{"compound": "rutile TiO2", "space_group": "P4_2/mnm", "system": "Zn at the Ti position, charge -1, spin 1/2, about Cs symmetry, nucleus: O with 3 Ti at 1.93 to 1.98 Å, 2.68 Å from the atom with the most spin, mean of 2 alike", "method": "r²SCAN on HSE06 geometries", "remark": "this charge is never the stable one; in a test radical the isotropic part was over 25% off the all-electron value", "¹⁷O hyperfine coupling (A_xx + A_yy + A_zz)/3 [MHz]": -5.45, "¹⁷O anisotropic HFCC A_aniso (A∥ = A_iso + 2A_aniso) [MHz]": -5.54}
{"compound": "amorphous In-Ga-Zn oxide (In:Ga:Zn = 1:3:6)", "system": "O atom (bonded to 2 Ga and 2 Zn at 1.90 to 2.32 Å), defect-free, quenched sample 8", "method": "r2SCAN", "remark": "such values missed their lab check; a learned potential made the glass", "C_Q(¹⁷O) [MHz]": -3.93, "EFG asymmetry parameter η": 0.65}
{"compound": "ZnO", "system": "defect pair of Mg at the Zn position and Si at the Zn position, charge +2, Cs symmetry, local vibrational mode: the 3rd highest of 9 found about its light atoms", "method": "RPBE at r²SCAN's lattice", "remark": "its lab check passed, but had no case like this; further local modes may be missing", "harmonic frequency ω [cm-1]": 818}
{"compound": "initially bare Cu(100), then modified (added Cl: 7.9 per nm²)", "system": "recoil ejection of Cu from the surface, kick along the outward normal to the Cu atom, which has 8 Cu-Cu and 2 Cu-Cl bonds to the surface and lies 1.66 Å below the highest atom, 1.01 nm² cell at 0 K, one trajectory after a recoil of 6.237 eV, the departing fragment being the kicked atoms with any ligands that hung on them, less any that have broken away", "method": "r²SCAN molecular dynamics", "surface-normal kinetic energy of the escaping fragment at 13.53 fs [eV]": 5.57, "surface-normal kinetic energy of the escaping fragment at 24.96 fs [eV]": 4.46, "surface-normal kinetic energy of the escaping fragment at 40.33 fs [eV]": 3.72, "surface-normal kinetic energy of the escaping fragment at 53.88 fs [eV]": 3.47, "surface-normal kinetic energy of the escaping fragment at 70.95 fs [eV]": 3.02, "surface-normal kinetic energy of the escaping fragment at 89.69 fs [eV]": 2.34}
{"compound": "N* on Nb(110)", "system": "1.6 N atoms/nm², most stable site", "method": "rev-vdW-DF2", "N z-coordinate relative to the top atoms of the clean slab (positive towards vacuum) [Å]": 0.21, "r(N–nearest Nb) [Å]": 2.01, "Bader effective charge of N [e]": -1.54}
{"compound": "chlorine-doped cubic ZnS (space group F-43m), 1.56% S-site substitution, 4.0×10²⁰ cm⁻³", "system": "periodic array of neutral dopants, at the undoped r2SCAN lattice, no spin-orbit coupling", "method": "r2SCAN", "remark": "the same calculation in HSE06 missed its lab check", "theoretical ΔE_g (undoped host, same electron density, jellium background) [eV]": -0.009, "absorption-edge upshift ΔE (undoped host + jellium, same electron concentration n) [eV]": 0.786, "optical mass of the pristine host at the same free-electron density with compensating jellium [m0]": 0.359, "unscreened plasma energy ħω_p of the undoped host at the same electron density in jellium [eV]": 1.24}
{"compound": "Si2N2O", "space_group": "Cmc2_1", "system": "Cr at the Si position, net spin 1 μB at charge +1 and 2 μB at charge 0", "method": "HISS", "remark": "such values missed their lab check", "energy released on relaxing charge state +1 from the equilibrium geometry of charge state 0 to its own [eV]": 0.85, "Huang–Rhys S of the final charge state +1 after a vertical transition at the geometry of charge state 0": 12, "effective mode energy in charge state +1, one-dimensional +1/0 configuration coordinate [meV]": 62, "energy released on relaxing charge state 0 from the equilibrium geometry of charge state +1 to its own [eV]": 0.94, "Huang–Rhys S of the final charge state 0 after a vertical transition at the geometry of charge state +1": 13, "effective mode energy in charge state 0, one-dimensional +1/0 configuration coordinate [meV]": 64}
{"compound": "gaseous TaO(OMe)2", "system": "name: dimethoxooxotantalum", "method": "G0W0@ωB97X-D3(BJ)//ωB97X-D3(BJ)", "remark": "not checked against measurements", "E_B of occupied level 7 (numbered from the HOMO, degenerate levels grouped) [eV]": 15.9, "E_B of occupied level 8 (numbered from the HOMO, degenerate levels grouped) [eV]": 16.1, "E_B of occupied level 9 (numbered from the HOMO, degenerate levels grouped) [eV]": 16.4, "E_B of occupied level 10 (numbered from the HOMO, degenerate levels grouped) [eV]": 22.5, "E_B of occupied level 11 (numbered from the HOMO, degenerate levels grouped) [eV]": 26.6, "E_B of occupied level 12 (numbered from the HOMO, degenerate levels grouped) [eV]": 30.8}
{"compound": "C-type Y2O3", "system": "Zn at the Y position, on the Y site with 6 O neighbours at a mean 2.28 Å, net spin 1 μB at charge -2 and 0 μB at charge -3", "method": "HSE06", "remark": "it has rearranged away from the named sites; one charge is never the lowest (negative U); such barriers missed their lab check, and real ones can be far lower", "classical barrier to electron trapping by the defect in charge state -2, from configuration-coordinate curves [eV]": 0.16, "Marcus barrier for electron capture in charge state -2 [eV]": 0.14}
{"compound": "Ir", "space_group": "Fm-3m", "system": "triangular Ir islands of 15 atoms on the (111) surface, unreconstructed, one layer high on the crystal's own sites, 6×6 cell, one bounded by A steps (square microfacets) and one by B steps (triangular microfacets)", "method": "RPBE on rescaled PBEsol geometries", "remark": "not checked against measurements; includes the corners and the periodic images", "E(A-step island) − E(B-step island) [meV]": 1098, "energy difference between A-step and B-step islands (E_A − E_B) per atomic spacing of perimeter [meV]": 66.8}
{"compound": "wurtzite BeO", "system": "interstitial Zn diffusion, path: the lowest for long-range travel within one plane, charge 0", "method": "HSE06", "remark": "not checked against measurements", "migration barrier E_m [eV]": 1.52}
{"compound": "clean, distorted cubic TaN(100) surface", "system": "Ga atom (bonded to 3 C, and to N of the surface) of intact adsorbed GaEt3, coverage 0.65 per nm²", "method": "PBEsol ΔSCF on r²SCAN+rVV10 geometries", "remark": "its lab check passed, but had no case like this; the thin slab distorts; the surface is metastable, as it has a lower form; the slab is probably too thin, so it may be 0.4 eV off; its calibration, in a metal, may not carry over", "Ga 2p3/2 core-level binding energy relative to E_F (calibrated against one experimental peak) [eV]": 1116.89}
{"compound": "amorphous indium gallium oxide with an atomic In:Ga ratio of 1:5", "system": "H atom (of a hydroxyl; nearest O at 0.972 and 2.16 Å; its O has Ga at 1.90 Å (which has 4 O), In at 2.27 Å (6 O), In at 2.35 Å (6 O)) at interstitial H (charge +1; as a hydroxyl; nearest metals Ga at 2.3 Å, In at 2.6 Å, Ga at 2.7 Å, In at 2.9 Å and In at 2.9 Å)", "method": "LAK on r²SCAN geometries", "remark": "such values missed their lab check, which had only other elements; a learned potential made the glass", "²H C_Q [MHz]": 0.275, "EFG asymmetry parameter η": 0.08}
{"compound": "amorphous InGaZnO_x (In/Ga/Zn molar ratio 2/1/3)", "system": "O atom (bonded to 1 In, 1 Ga and 2 Zn; 3.73 Å from the defect) at interstitial H (charge -1; as a hydroxyl; nearest metals In at 2.3 Å, In at 2.5 Å, Zn at 2.5 Å, Zn at 2.6 Å and Zn at 2.7 Å)", "method": "r2SCAN", "remark": "not checked against measurements; a learned potential made the glass; metals trap two of the electrons, and in HSE06 such forms are almost never as stable as charge +1; without the cell's charged background, about 0.2 eV higher per unit of positive charge; with the core hole its sign may differ", "O 1s binding energy shift without final-state effects, relative to the O average in the defect-free film [eV]": 0.40, "ΔE_B(O 1s, initial state) with respect to the same site in the defect-free cell [eV]": -0.05}
{"compound": "4H-SiC", "system": "Mg at the Si position, 4H polytype, charge 0, C3v symmetry, local vibrational mode: the 3rd highest of 3, mostly of atoms other than the defect's Mg, degenerate, in a phonon gap", "method": "r2SCAN", "remark": "its lab check passed, but had no case like this", "Δω_harm (²⁴Mg → ²⁶Mg at the defect Mg) [cm-1]": -0.7}
{"compound": "CH3OH on CH2CHCH2/Ru(0001) at a precoverage of 2.9 CH2CHCH2/nm²", "system": "1.02 nm² cell", "method": "rev-vdW-DF2", "Bader charge on the adsorbate (net) [e]": -0.10, "ΔWF on adsorption [eV]": 0.23, "highest harmonic vibrational frequency of the adsorbate [cm-1]": 3226}
{"compound": "alpha-Al2O3", "system": "defect pair of Ga at the Al position and Ge at the Al position, charge 0, spin 1/2, about C3 symmetry, nucleus: Al with 6 O at 1.84 to 1.99 Å, 3.47 Å from the atom with the most spin, mean of 3 alike", "method": "DD-PBE0 on HSE06 geometries", "remark": "this charge is never the stable one; the isotropic part lacks core polarization", "²⁷Al isotropic hyperfine coupling constant [MHz]": 3.01, "²⁷Al anisotropic hyperfine constant b (A∥ = a + 2b) [MHz]": 0.73}
{"compound": "Si0.5Ge0.5(100) slab with one Si-bound OH and one Ge-bound H per dimer, alternating between the two sides of the row", "system": "O atom (in C5H2F6O2; bonded to H and C; donating an H bond to O) of reacted hexafluoroacetylacetone (enol) (inserted into a surface Ge-Si bond), coverage 0.82 per nm²", "method": "HSE06 ΔSCF on r²SCAN+rVV10 geometries", "remark": "its lab check passed, but had no case like this; one random arrangement of the alloy; other products may be lower", "O 1s BE (vs. E_vac of the adsorbate-free surface, one-point calibration to experiment) [eV]": 537.79}
{"compound": "AlP", "space_group": "F-43m", "system": "in shear on (111) along [1-10], other stresses relaxed", "method": "PBEsol", "shear stress (true) at 1.4% applied shear strain [GPa]": 0.51, "shear stress (true) at 3.5% applied shear strain [GPa]": 1.28, "shear stress (true) at 7% applied shear strain [GPa]": 2.49, "shear stress (true) at 10.5% applied shear strain [GPa]": 3.59, "shear stress (true) at 14% applied shear strain [GPa]": 4.55, "shear stress (true) at 17.5% applied shear strain [GPa]": 5.34}
{"compound": "N vacancy near the interface of Si3N4 on polar GaN surfaces", "system": "1.8 Å into the amorphous Si3N4 from interface 2, the N face, (000-1), of GaN against Si3N4, at a site bonded to 3 Si, Fermi level at the VBM of GaN, against N2 molecules", "method": "HISS", "remark": "one site in one model; not checked against measurements", "E^f (q = +3) [eV]": -2.71, "E^f (q = +2) [eV]": -1.39, "E^f (q = +1) [eV]": 0.73, "E^f (q = 0) [eV]": 4.15, "E^f (q = -1) [eV]": 5.99}
{"compound": "amorphous InGaZnO_x (In/Ga/Zn molar ratio 2/3/1)", "system": "O atom (neighbours Ga at 1.86 Å (which has 4 O), In at 2.04 Å (5 O), In at 2.31 Å (5 O); 1.98 Å from the defect) at an O vacancy (charge +2; the missing O was bonded to 1 In and 2 Ga; nearest metals Ga at 2.2 Å, In at 2.2 Å, Ga at 2.8 Å, Zn at 3.0 Å and In at 3.1 Å)", "method": "LAK on r²SCAN geometries", "remark": "such values missed their lab check; a learned potential made the glass", "C_Q(¹⁷O) [MHz]": 6.31, "EFG asymmetry parameter η": 0.17}
{"compound": "GaSb", "system": "O at the Sb position, charge +1, C3v symmetry", "method": "HSE06 at r²SCAN's lattice", "mean bond length d_O–Ga from the defect O to its 3 nearest Ga atoms (64-atom host supercell, 1×1×1 k-mesh) [Å]": 2.025}
{"compound": "zinc-blende AlAs", "space_group": "F-43m", "system": "C on As's site next to interstitial H, charge 0, C3v symmetry", "method": "PBEsol at r²SCAN's lattice", "C-H bond distance at the defect in the 64-site cell with one k-point [Å]": 1.131}
{"compound": "bulk SnF4", "space_group": "I4/mmm", "system": "etch reaction SnF4(s) + 3 HBr(g) → SnFBr3(g) + 3 HF(g)", "method": "ωB97M-V//r²SCAN+rVV10", "remark": "only r2SCAN+rVV10 has a lab check's verdict", "net reaction energy per atom removed [eV]": 0.23}